DFT results

[rev-vdW-DF2] Al(iPr-amd) adsorbed on Al/Cu-terminated θ-CuAl2(101), iPr-amd: N,N'-diisopropylacetamidinate: shortest bond from adsorbate Al to surface Cu = 2.54 Å, shortest bond from adsorbate Al to surface Al = 2.75 Å, Al-C bond length within the adsorbate = 2.38 Å, longest C-C bond length within the adsorbate = 1.53 Å, longest Al-N bond length within the adsorbate = 1.95 Å, longest C-N bond length within the adsorbate = 1.46 Å